{"formula": "SrCu3O4", "sg": "Cmmm", "xc": "WC", "remark": "doubtful: it includes the strain energy of another functional's geometry", "formation enthalpy [eV atom⁻¹]": -1.15}
{"formula": "cobalt disilicide", "sg": "Pnnm", "xc": "DFT (PBEsol)", "formation enthalpy [eV atom⁻¹]": -0.30, "experiment": "CoSi2 (Fm-3m): formation enthalpy -24.6 kcal/mol (298 K)"}
{"formula": "ordered BaS0.25Se0.75", "sg": "R-3m", "xc": "DFT (PBEsol)", "formation enthalpy [eV atom⁻¹]": -2.09}
{"formula": "BeCd6Se7", "sg": "R3", "xc": "DFT (PBEsol)", "formation enthalpy [eV atom⁻¹]": -0.58}
{"formula": "Fe5PtPd3Ni", "sg": "P4mm", "xc": "SevenNet-l3i5 (machine-learned potential)", "formation enthalpy [eV atom⁻¹]": -0.13}
{"formula": "Ca2Ir2Pb", "sg": "Immm", "xc": "r2SCAN meta-GGA", "formation enthalpy [eV atom⁻¹]": -0.46}
{"formula": "Ta2Si2CGe3", "sg": "Cmm2", "xc": "r2SCAN+rVV10", "remark": "doubtful: it includes the strain energy of another functional's geometry", "formation enthalpy [eV atom⁻¹]": 0.34}
{"formula": "MoNbSe2Te2", "sg": "P3m1", "xc": "rVV10", "formation enthalpy [eV atom⁻¹]": -0.36}
{"formula": "Cd2Zn3Te2O3", "sg": "P1", "xc": "DFT-LDA", "remark": "doubtful: it includes the strain energy of another functional's geometry", "formation enthalpy [eV atom⁻¹]": -0.91}
{"formula": "Pb2MgGeS4", "sg": "Pmm2", "xc": "DFT-LDA", "formation enthalpy [eV atom⁻¹]": -0.74}
{"formula": "Ba2OsAs2", "sg": "I4/mmm", "xc": "DFT-LDA", "remark": "doubtful: it includes the strain energy of another functional's geometry", "formation enthalpy [eV atom⁻¹]": -0.27}
{"formula": "YbRuIn2", "sg": "Cmcm", "xc": "HSE06 hybrid DFT", "remark": "doubtful: it includes the strain energy of another functional's geometry", "formation enthalpy [eV atom⁻¹]": -0.26}
{"formula": "HfSi4C5", "sg": "R3m", "xc": "LAK", "remark": "doubtful: it includes the strain energy of another functional's geometry", "formation enthalpy [eV atom⁻¹]": -0.18}
{"formula": "TaW4ZrN6", "sg": "P-6m2", "xc": "HSE06 hybrid DFT", "remark": "doubtful: it includes the strain energy of another functional's geometry", "formation enthalpy [eV atom⁻¹]": -0.53}
{"formula": "HfV2C2", "sg": "Immm", "xc": "MACE-MPA-0 (machine-learned potential)", "formation enthalpy [eV atom⁻¹]": -0.68}
{"formula": "ordered Ta0.5Nb0.5Sn2", "sg": "I422", "xc": "r2SCAN meta-GGA", "formation enthalpy [eV atom⁻¹]": -0.02}
{"formula": "YZnPb", "sg": "P63/mmc", "xc": "DFT (PBEsol)", "formation enthalpy [eV atom⁻¹]": -0.47}
{"formula": "Ni5BiIn9", "sg": "P31m", "xc": "AM05", "remark": "doubtful: it includes the strain energy of another functional's geometry", "formation enthalpy [eV atom⁻¹]": 0.07}
{"formula": "ZrAgZn", "sg": "P-62m", "xc": "WC", "remark": "doubtful: it includes the strain energy of another functional's geometry", "formation enthalpy [eV atom⁻¹]": -0.13}
{"formula": "CaMgAuSi2", "sg": "I-4m2", "xc": "r2SCAN+rVV10", "formation enthalpy [eV atom⁻¹]": -0.52}
{"formula": "FePd3Cu", "sg": "Cmcm", "xc": "HSE06 hybrid DFT", "formation enthalpy [eV atom⁻¹]": -0.33}
{"formula": "SnGe4Si", "sg": "P3m1", "xc": "PET-OMAD-S (machine-learned potential)", "formation enthalpy [eV atom⁻¹]": 0.05}
{"formula": "ordered YSe0.25S0.75", "sg": "Cmmm", "xc": "r2SCAN meta-GGA", "formation enthalpy [eV atom⁻¹]": -2.22}
{"formula": "Sc4Ir3RhPt4Zn4", "sg": "P-43m", "xc": "MACE-MPA-0 (machine-learned potential)", "formation enthalpy [eV atom⁻¹]": -0.80}
{"formula": "MgPt2", "sg": "Fd-3m", "xc": "DFT-LDA", "formation enthalpy [eV atom⁻¹]": -0.54}
{"formula": "La5Nb2O12", "sg": "C2/m", "xc": "DFT (PBEsol)", "formation enthalpy [eV atom⁻¹]": -3.33}
{"formula": "ordered Ba0.25Ca0.75S", "sg": "Cmmm", "xc": "BEEF-vdW", "formation enthalpy [eV atom⁻¹]": -2.22}
{"formula": "Au6CdBi", "sg": "Pmm2", "xc": "MS0", "remark": "doubtful: it includes the strain energy of another functional's geometry", "formation enthalpy [eV atom⁻¹]": -0.04}
{"formula": "CaCdGa3", "sg": "I-4m2", "xc": "OFR2", "formation enthalpy [eV atom⁻¹]": -0.36}
{"formula": "ZnPb3Se2Te2", "sg": "R3m", "xc": "PET-MAD-S 1.6 (machine-learned potential)", "formation enthalpy [eV atom⁻¹]": -0.51}
{"formula": "Co3Ag4Cu", "sg": "P2/m", "xc": "r2SCAN meta-GGA", "formation enthalpy [eV atom⁻¹]": 0.37}
{"formula": "C6H10Cl4N4Sn", "sg": "P-1", "xc": "r2SCAN+rVV10", "formation enthalpy [eV atom⁻¹]": -0.29}